First-principles data

Compound, Symmetry, Case, Functional, Remark, Surface energy [J/m2], experimental value
Sc₅AlN₆(100) surface, "C2/m, No. 12", slab thickness = 4.7 Å, SevenNet-0 (machine-learned potential), -, 2.5, -
α-cristobalite SiO₂(001) surface, -, slab thickness = 7.0 Å, DFT (r2SCAN), doubtful: it includes the strain energy of another functional's geometry, 2.2, "SiO2 (amorphous): mean surface energy 0.259 J/m² (296 K, surface in air, HF solution calorimetry)"
InAl₂P₃(100) surface, "Imm2, No. 44", slab thickness = 5.9 Å, PET-MAD-S 1.6 (machine-learned potential), -, 0.9, -
NiPdGe₂(100) surface, "Pmn2₁, No. 31", slab thickness = 3.5 Å, MACE-MPA-0 (machine-learned potential), -, 1.0, -
MnP-type CrP(001) surface, -, slab thickness = 8.9 Å, DFT (r2SCAN), doubtful: it includes the strain energy of another functional's geometry, 1.5, -
In₂GaSb₃(100) surface, "Imm2, No. 44", slab thickness = 6.8 Å, AM05, doubtful: it includes the strain energy of another functional's geometry, 0.5, -
CaC₂(001) surface, "Cmcm, No. 63", slab thickness = 11.9 Å, DFT-PBE, -, 1.0, -
HgMg₃S₂Se₂(112̄0) surface, "P3m1, No. 156", slab thickness = 6.2 Å, DFT (LDA), doubtful: it includes the strain energy of another functional's geometry, 0.6, -